* Y3ScP4 [No. 221]: HSEsol calculated band gap 0.0 eV
* Fe2P-type BaCl2: DFT-PBEsol mean electron mass 0.59 m_e
* TaIrTe4 [Pmn21], +2% biaxial strain in the (001) plane: r²SCAN+D3(BJ) volume 27 Å³/atom
* rutile SnO2 [P42/mnm], +3.6% shear strain between [100] and [001]: GLLB-SC calculated band gap 3.0 eV; vs expt.: unstrained SnO2 (P42/mnm): band gap = 3.5 eV (approximate)